DFT results

ZrN (10-10) [P6_3/mmc], 5.5 Å film / GGA-PBE / E_vac − E_F: 3.8 eV [measured: ZrN (Fm-3m): work function 3.9 eV]
ordered Ga0.5Al0.5P [P-4m2], neutral hydrogen interstitial, 32-atom cell / GGA-PBE (remark: doubtful: the moment doesn't fit the electron count, so bands are partly filled on this k-mesh) / net magnetic moment of the simulation cell (spin only): 0.852 μ_B / largest on-site spin moment: 0.031 μ_B
CoNiSi2 (010) [Pmc2_1], 17.5 Å film / GGA-PBE / surface energy σ: 2.9 J m-2
ZrTaAlC [P-6m2], hafnium dopant on a zirconium site, 25% Hf / SCAN / electronic density of states near the Fermi level (within about 0.4 eV): 0.312 states/eV per atom
GeSi6 [P1], tin dopant on a germanium site (site 1 of 2), 1 in 4 / GGA-PBE / calculated largest spacing between adjacent energy levels near the Fermi level: 0.491 eV / calculated E_gap (HOMO-LUMO): 0.491 eV
LuGaO3 [C2/m] / GGA-PBEsol / a-axis lattice constant: 13.12 Å / cell length b: 3.288 Å / lattice parameter c: 6.082 Å / ρ: 7.549 g cm⁻³ / mean nearest-neighbour (NN) spacing: 1.909 Å / β angle of the conventional unit cell: 101.1 deg [measured: LuGaO3 (phase not stated): density 8.8 g/cm³]
ordered CuIn0.5Al0.5O2 [P-3m1], magnesium dopant on a copper site, 1 in 8 / GGA-PBEsol / calculated largest spacing between adjacent energy levels near the Fermi level: 0.438 eV / calculated E_gap (HOMO-LUMO): 0.000 eV
TiWRu2 [P4/mmm], (110) surface, 6.3 Å film / DFT-LDA (remark: doubtful: it includes the strain energy of another functional's geometry) / surface energy σ: 2.9 J m-2